Cu2InGaO4 in C2/m, -2% uniaxial strain along [001] by DFT-LDA -> theoretical smallest direct gap 0.734 eV
LiGaAsCl in I212121 by HSE06@PBE (remark: doubtful: the step to a band edge, which was taken from another method's bands, may not hold here) -> theoretical smallest direct gap 1.884 eV